First-principles data

Q: What does r²SCAN give for trigonal Pd2ZnIn2 [P-3m1, no. 164]?
A: The formation energy from the elements is -0.5 eV/atom.

Q: What does r2SCAN+rVV10 give for ReH2Br6 [P21/c]?
A: The formation energy from the elements is -0.3 eV/atom.

Q: What does r²SCAN give for monoclinic MgAl2GeO6 [C2/c, no. 15]?
A: The formation energy from the elements is -2.7 eV/atom.

Task: estimate the r²SCAN result for MgMn4GaC2 [P-6m2].
Answer: formation energy from the elements -0.1 eV/atom

Task: estimate the r²SCAN result for ZrMoB2 [Amm2].
Answer: formation energy from the elements -0.7 eV/atom

Task: estimate the r2SCAN+rVV10 result for monoclinic NaAgGaCl5 [C2/c, no. 15].
Answer: formation energy from the elements -1.4 eV/atom

Q: What does r2SCAN+U give for NpO(PO4) [Pnma]?
A: The formation energy from the elements is -2.9 eV/atom.

Q: What does r²SCAN give for tetragonal La2Ir3CuSi4 [P-4m2, no. 115]?
A: The formation energy from the elements is -0.9 eV/atom.

Task: estimate the r²SCAN result for hexagonal KCoH3 [P6_3/mmc, no. 194].
Answer: formation energy from the elements -0.2 eV/atom

Task: estimate the r²SCAN result for Cu2AuAl [P4/mmm].
Answer: formation energy from the elements -0.2 eV/atom

Q: What does r2SCAN+U+rVV10 give for orthorhombic Cs2VI5 [Fmm2, no. 42]?
A: The formation energy from the elements is -1.2 eV/atom.

Task: estimate the r²SCAN result for orthorhombic LaZnZr2N4 [Cmcm, no. 63].
Answer: formation energy from the elements -1.5 eV/atom